{"formula": "Co5Cu2", "sg": "R-3m", "xc": "DFT-LDA", "mean density of states in a window of roughly ±0.2 eV centred on EF [states/eV per atom]": 1.001, "spin polarisation in the vicinity of the Fermi level [%]": -64.61, "max. atomic spin moment ms [μB]": 1.575}
{"formula": "Pd2B", "sg": "Pnnm", "case": "Ni substituting for Pd, 12.5% Ni", "xc": "r2SCAN+SOC", "mean density of states in a window of roughly ±0.4 eV centred on EF [states/eV per atom]": 0.273}
{"formula": "Ba4Au5Ge3", "sg": "Cm", "case": "neutral vacancy on the germanium sublattice (V_Ge) (next to 3 Au), 36-atom cell, from the pure elements", "xc": "DFT (PBEsol)", "E_f [eV]": 1.23}
{"formula": "Mo3S5Se", "sg": "P3m1", "case": "neutral Mo-on-S antisite (site 3 of 5), 36-atom cell", "xc": "DD-RSH-CAM", "calculated largest gap near EF [eV]": 0.437, "calculated gap between the highest occupied and lowest unoccupied levels [eV]": 0.437, "total magnetic moment per cell [μB]": 2, "max. atomic spin moment ms [μB]": 2.263}
{"formula": "W6Ni7 (10-11)", "sg": "R-3m", "case": "4.0 Å film", "xc": "r2SCAN meta-GGA", "workfunction [eV]": 4.59}
{"formula": "PuNTe", "sg": "P4/nmm", "case": "neutral vacancy on the plutonium sublattice (V_Pu), 24-atom cell", "xc": "SOGGA11", "mean density of states in a window of roughly ±0.4 eV centred on EF [states/eV per atom]": 1.550, "spin polarisation in the vicinity of the Fermi level [%]": 60.29, "total magnetic moment per cell [μB]": 23.36, "max. atomic spin moment ms [μB]": 3.884}
{"formula": "Ca2Pd6Si (0001)", "sg": "R-3m", "case": "10.1 Å film", "xc": "DFT (PBEsol)", "average distance from each atom to its closest neighbor [Å]": 2.445, "geometric slab thickness excluding atomic radii [Å]": 7.872, "shortest interatomic contact [Å]": 2.279}
{"formula": "VSi2O6", "sg": "C2/c", "xc": "DFT (PBEsol)", "longitudinal wave velocity of the polycrystalline aggregate [km s⁻¹]": 7.659, "transverse sound velocity vt of the polycrystalline aggregate [km s⁻¹]": 4.286, "elastic Debye temperature θD [K]": 631.4}
{"formula": "MoMn2Ga", "sg": "P4/mmm", "xc": "r2SCAN meta-GGA", "remark": "doubtful", "formation enthalpy [eV atom⁻¹]": -0.07}
{"formula": "Pb2CdO2BrCl", "sg": "P-1", "xc": "rVV10", "calculated band-gap energy [eV]": 2.14}
{"formula": "Co2CuAl3", "sg": "P4/mmm", "case": "(110) surface, 10.0 Å film", "xc": "SOGGA", "workfunction [eV]": 4.84}
{"formula": "zirconium tritelluride (ZrTe3)", "case": "neutral vacancy on the tellurium sublattice (V_Te) (next to 4 Zr) in a sheet, 32-atom cell", "xc": "DFT-LDA", "remark": "doubtful", "workfunction [eV]": 5.17}
{"formula": "Ba3Sr2Pt", "case": "(100) film, about 9 Å thick (on the ordered crystal's own axes), with La for the outermost Ba", "xc": "r2SCAN meta-GGA", "workfunction [eV]": 2.76}
{"formula": "CoAuIn3", "sg": "P3m1", "case": "lead incorporated on the indium sublattice (Pb_In) (9-fold site), 1 in 18", "xc": "HSE06 hybrid DFT", "mean density of states in a window of roughly ±0.4 eV centred on EF [states/eV per atom]": 0.270}
{"formula": "ZrSn4S2Se8", "sg": "P3m1", "case": "neutral vacancy on the tin sublattice (V_Sn) (site 4 of 4), 45-atom cell, from the pure elements", "xc": "rVV10", "E_f [eV]": 3.89}
{"formula": "Mo3VS3Te5", "sg": "P1", "case": "neutral sulfur self-interstitial (S_i), 24-atom cell, from the pure elements", "xc": "r2SCAN meta-GGA", "remark": "doubtful: it includes the strain energy of another functional's geometry", "E_f [eV]": 0.81}